DFT results

When rock-salt tantalum monocarbide is calculated with GGA-PBE, the ρ_calc is 14.30 g cm⁻³, the energy relative to the most stable decomposition products is -10 meV atom⁻¹, the cohesive energy is 8.59 eV per atom and the density of states at the Fermi energy is 0.32 per eV per atom. When it is measured, the density is 14.48 g/cm³ (fcc) and the cohesive energy is 8.51 eV per atom (cubic, atomization energy from thermochemical data at 298 K). When AlLi3Te3 [C2221] is calculated with r2SCAN+rVV10, the ρ_calc is 3.83 g cm⁻³, the energy relative to the most stable decomposition products is 52 meV atom⁻¹ and the cohesive energy is 3.23 eV per atom. We ran GGA-PBEsol on GaInPd [F-43m] and found that its ρ_calc is 8.31 g cm⁻³ and its density of states at the Fermi energy is 0.38 per eV per atom. We ran GGA-PBE on BLu [Cmcm] and found that its ρ_calc is 9.29 g cm⁻³, its cohesive energy is 5.62 eV per atom and its density of states at the Fermi energy is 0.59 per eV per atom. We ran r²SCAN on As2Co2Tb [I4/mmm] and found that its ρ_calc is 9.03 g cm⁻³, its energy relative to the most stable decomposition products is 87 meV atom⁻¹ and its density of states at the Fermi energy is 0.33 per eV per atom. We ran r²SCAN on AgS [Fm-3m] and found that its ρ_calc is 6.42 g cm⁻³, its cohesive energy is 2.92 eV per atom and its density of states at the Fermi energy is 0.53 per eV per atom. When AlI3In2Te [P21] is calculated with r2SCAN+rVV10, the ρ_calc is 4.71 g cm⁻³, the energy relative to the most stable decomposition products is 58 meV atom⁻¹ and the cohesive energy is 2.79 eV per atom. When IrSn2 [Fm-3m] is calculated with r2SCAN+rVV10, the ρ_calc is 11.18 g cm⁻³, the cohesive energy is 5.16 eV per atom and the density of states at the Fermi energy is 0.393 per eV per atom. When Li2Mo2N4Sr [R-3m] is calculated with r²SCAN, the ρ_calc is 6.28 g cm⁻³ and the cohesive energy is 4.71 eV per atom. When AcCaI3Te [P21/m] is calculated with r2SCAN+rVV10, the ρ_calc is 5.41 g cm⁻³, the energy relative to the most stable decomposition products is 27 meV atom⁻¹ and the cohesive energy is 4.00 eV per atom. When Ti4Nb3Al9 [P4/mmm] is calculated with r²SCAN, the ρ_calc is 4.57 g cm⁻³, the energy relative to the most stable decomposition products is 48 meV atom⁻¹, the cohesive energy is 4.80 eV per atom and the density of states at the Fermi energy is 0.60 per eV per atom. We ran vdW-DF3-opt2 on KAs4O6Br [P6/mmm] and found that its ρ_calc is 3.99 g cm⁻³ and its energy relative to the most stable decomposition products is -30 meV atom⁻¹. We ran r²SCAN on Al8Cu4Zr [I4/mmm] and found that its ρ_calc is 4.96 g cm⁻³, its energy relative to the most stable decomposition products is 26 meV atom⁻¹, its cohesive energy is 4.14 eV per atom and its density of states at the Fermi energy is 0.27 per eV per atom. When La2NiPd [Amm2] is calculated with r²SCAN, the ρ_calc is 7.58 g cm⁻³, the energy relative to the most stable decomposition products is 19 meV atom⁻¹, the cohesive energy is 4.69 eV per atom and the density of states at the Fermi energy is 0.74 per eV per atom. When CsP2Pd2 [I4/mmm] is calculated with GGA-PBE, the ρ_calc is 5.44 g cm⁻³, the energy relative to the most stable decomposition products is 35 meV atom⁻¹, the cohesive energy is 3.50 eV per atom and the density of states at the Fermi energy is 0.46 per eV per atom. When Fe2PSi [P21] is calculated with r²SCAN, the ρ_calc is 6.61 g cm⁻³, the energy relative to the most stable decomposition products is 119 meV atom⁻¹, the cohesive energy is 4.59 eV per atom and the density of states at the Fermi energy is 0.07 per eV per atom. We ran r²SCAN on titanium monoboride [Pnma] and found that its ρ_calc is 4.60 g cm⁻³, its energy relative to the most stable decomposition products is -24 meV atom⁻¹, its cohesive energy is 6.33 eV per atom and its density of states at the Fermi energy is 0.45 per eV per atom. As measured, TiB (Pnma) has a density of 4.5 g/cm³ and a cohesive energy of 279 kcal/mol (298 K). We ran GGA-PBEsol on Ge2IrLa [Immm] and found that its ρ_calc is 9.89 g cm⁻³ and its density of states at the Fermi energy is 0.47 per eV per atom. When Al4As4GeO18 [Cmm2] is calculated with r²SCAN, the ρ_calc is 5.26 g cm⁻³, the energy relative to the most stable decomposition products is 20 meV atom⁻¹ and the cohesive energy is 5.11 eV per atom. When Cs3BiV2O8 [P-3m1] is calculated with BEEF-vdW, the ρ_calc is 4.76 g cm⁻³. We ran r²SCAN on zinc-blende beryllium sulphide [F-43m] and found that its ρ_calc is 2.36 g cm⁻³ and its energy relative to the most stable decomposition products is -1230 meV atom⁻¹. In the lab, it shows a density of 2.36 g/cm³ (cubic, 298 K). We ran r²SCAN on Al5DyNiPt3 [P3m1] and found that its ρ_calc is 8.99 g cm⁻³, its energy relative to the most stable decomposition products is 149 meV atom⁻¹ and its density of states at the Fermi energy is 0.46 per eV per atom. We ran r2SCAN+rVV10 on HfNbS [P4/nmm] and found that its ρ_calc is 9.40 g cm⁻³, its energy relative to the most stable decomposition products is 57 meV atom⁻¹, its cohesive energy is 6.61 eV per atom and its density of states at the Fermi energy is 0.47 per eV per atom. When CuLaPb [P63mc] is calculated with r²SCAN, the ρ_calc is 8.93 g cm⁻³, the energy relative to the most stable decomposition products is 24 meV atom⁻¹, the cohesive energy is 4.08 eV per atom and the density of states at the Fermi energy is 0.10 per eV per atom. We ran r2SCAN+rVV10 on CaGeNi [Pnma] and found that its ρ_calc is 5.39 g cm⁻³, its cohesive energy is 4.28 eV per atom and its density of states at the Fermi energy is 0.62 per eV per atom. When BaPtSr [F-43m] is calculated with GGA-PBE, the ρ_calc is 6.38 g cm⁻³, the energy relative to the most stable decomposition products is 25 meV atom⁻¹, the cohesive energy is 3.63 eV per atom and the density of states at the Fermi energy is 0.23 per eV per atom. When As6Be4Ca3Zn2 [C2/c] is calculated with r2SCAN+rVV10, the ρ_calc is 4.41 g cm⁻³, the energy relative to the most stable decomposition products is 12 meV atom⁻¹ and the cohesive energy is 3.70 eV per atom. When B2 GaRu is calculated with GGA-PBE, the ρ_calc is 10.22 g cm⁻³, the energy relative to the most stable decomposition products is 22 meV atom⁻¹, the cohesive energy is 4.96 eV per atom and the density of states at the Fermi energy is 0.96 per eV per atom. We ran r²SCAN on C14 Ru2Sc and found that its ρ_calc is 8.48 g cm⁻³, its energy relative to the most stable decomposition products is -32 meV atom⁻¹, its cohesive energy is 5.94 eV per atom and its density of states at the Fermi energy is 1.01 per eV per atom. We ran r²SCAN on Ba3Sc4Sn4 [I4/mmm] and found that its ρ_calc is 4.88 g cm⁻³, its energy relative to the most stable decomposition products is 55 meV atom⁻¹, its cohesive energy is 3.91 eV per atom and its density of states at the Fermi energy is 0.37 per eV per atom. When Cl12F12K5LiSc6 [P21] is calculated with r²SCAN, the ρ_calc is 2.36 g cm⁻³, the energy relative to the most stable decomposition products is 15 meV atom⁻¹ and the cohesive energy is 4.74 eV per atom. We ran GGA-PBE on AlCsSi [P4/nmm] and found that its ρ_calc is 2.79 g cm⁻³, its energy relative to the most stable decomposition products is -10 meV atom⁻¹, its cohesive energy is 2.97 eV per atom and its density of states at the Fermi energy is 0.19 per eV per atom.